DFT results

| Formula | Space group | Method | Result |
|---|---|---|---|
| K2ScHBr6 | P-1 | r2SCAN+rVV10 | volume per atom 30.2 Å³/atom |
| La8P3SeS4 | R-3m | r2SCAN+rVV10 | average Bader volume per La atom 22.6 Å³; average Bader volume per P atom 31.6 Å³; average Bader volume per Se atom 31.8 Å³; average Bader volume per S atom 29.2 Å³ |